First-principles data

Compound & Space group & Theory & Result \\
\hline
C$_{17}$H$_{14}$ClN$_3$O$_4$S & P$\bar{1}$ & r²SCAN+rVV10 & cell volume per atom 10.4 Å^3/atom \\
AgSe & P-1 & r²SCAN shifted to the HSE06 gap & n at 589 nm along the indicatrix axis 13° from the crystallographic c axis 2.73; n(589 nm) at 30° from the a axis 3.38; refractive index at 589 nm in a direction 24° from the b axis 4.40 \\